| Crystal | Space group | System | Functional | Remark | Principal ²⁷Al hyperfine coupling of smallest magnitude [MHz] | Intermediate-magnitude principal component of A(²⁷Al) [MHz] | Largest-magnitude principal value of the ²⁷Al hyperfine tensor [MHz] |
|---|---|---|---|---|---|---|---|
| theta-aluminum(III) oxide | C2/m, no. 12 | (V(O) + V(O)) complex, charge +1, spin 1/2, on the O site with 3 Al at a mean 1.83 Å and the O site with 3 Al at a mean 1.79 Å, about C1 symmetry, nucleus: Al with 3 O at 1.77 to 1.82 Å, 2.62 Å from the atom with the most spin | HSE06 | this charge is never the stable one; the isotropic part lacks core polarization | 120 | 122 | 145 |